Computed values

Ag2InYBa2S2Se4 (C2/m) by MACE-MPA-0 (machine-learned potential) -> volume 26.4 Å³ per atom
CoMo2Nb3 (P4/mmm) by r2SCAN meta-GGA -> volume 15.9 Å³ per atom
Pt4YSr4 (C2/m) by DFT (PBEsol) -> volume 26.6 Å³ per atom
MnCo3 (P-6m2) by MEAM (force field) -> volume 11.3 Å³ per atom
Co2MnFe6 (R-3) by DFT (PBEsol) -> volume 10.9 Å³ per atom
CuV (Pmma) by r2SCAN meta-GGA -> volume 12.3 Å³ per atom
AuCsF6 (R-3m) by DFT (PBEsol) -> volume 18.8 Å³ per atom
RhIrMo4Nb2 (Pm) by DFT (PBEsol) -> volume 15.5 Å³ per atom
Cs4BeP2 (R-3m) by vdW-DF3-opt1 -> volume 38.3 Å³ per atom
In2Se (Cmcm) by PET-OMat-S (machine-learned potential) -> volume 28.7 Å³ per atom
Al5Pt2Nb (Fmmm) by r2SCAN+rVV10+SOC -> volume 15.2 Å³ per atom
Zr4SiGe7 (Cm) by DFT (PBEsol) -> volume 17.6 Å³ per atom
PdCoTiZr (P4mm) by r2SCAN meta-GGA -> volume 15.5 Å³ per atom
CsBH4 (F-43m) by r2SCAN+rVV10 -> volume 15.9 Å³ per atom
Pd8GaTe2 (P-1) by PET-OMAD-S (machine-learned potential) -> volume 16.3 Å³ per atom
Cu8P (I4/mmm) by DFT (PBEsol) -> volume 11.4 Å³ per atom
Li2MgZrSe4 (P2/m) by Hartree-Fock -> volume 22.3 Å³ per atom
InBa2O3Cl (P4/nmm) by SevenNet-0 (machine-learned potential) -> volume 20.1 Å³ per atom
Sn4Au2Ni (C2/m) by DFT (PBEsol) -> volume 21.4 Å³ per atom
SnIn2Au6 (C2/m) by PET-OMat-S (machine-learned potential) -> volume 20.3 Å³ per atom
Pb2CdHgSn4Se8 (P2/m) by r2SCAN meta-GGA -> volume 26.9 Å³ per atom
PtNiTa5Ti (Pmm2) by vdW-DF3-opt1 -> volume 16.3 Å³ per atom
Pd3ScYMg (I4/mmm) by MACE-MPA-0 (machine-learned potential) -> volume 18.8 Å³ per atom
ordered NaBr0.2I0.8 (I4/mmm) by PET-MAD-S 1.6 (machine-learned potential) -> volume 31.9 Å³ per atom